Crystal; Symmetry; Case; Method; Remark; Result
Mg2Hg3S4Te; R3m, No. 160; -; PBEsol; -; lowest optical phonon at the zone centre (negative if imaginary) 19.86 cm⁻¹
CB4Cl6O; R3m; at 3 GPa; r²SCAN+D3(BJ); -; change in volume -15.22 %
Sr2Cd4AlInSi2; C2, No. 5; -; HISS; -; volume 23.9 Å³ per atom
Na2LiTaS4; P-42m; -1% uniaxial strain along [100]; HSE06; without LO-TO splitting; highest zone-center phonon 444 cm⁻¹
TiTa2Sb; Ama2; -; r2SCAN; -; volume 18.1 Å³ per atom
Y2Ir2Ag; Immm, No. 71; -; r2SCAN; -; calculated band gap 0.00 eV
BeZnTe2; Pmn21, No. 31; -; vdW-DF2; -; "transverse speed of sound in a polycrystal 2.309 km/s; elastic Debye temperature 251.4 K"
RbGaPH; P63mc, No. 186; on the lattice of RbAlPH; r²SCAN+D3(BJ); -; calculated band gap 2.14 eV
Li2MgH4; I4/mmm, No. 139; -; SCAN0; -; calculated band gap 4.36 eV
Nb2GaC MAX phase; P63/mmc; +1.5% biaxial strain in the (0001) plane, other dimensions held; r2SCAN; -; lowest optical phonon at the zone centre (negative if imaginary) 79.63 cm⁻¹
La6MoO12; R-3; at 8 GPa; HSE06; -; calculated smallest direct gap 3.700 eV
ZnCdSe2; Pmc21; -; PBEsol; -; lowest optical phonon at the zone centre (negative if imaginary) 35.78 cm⁻¹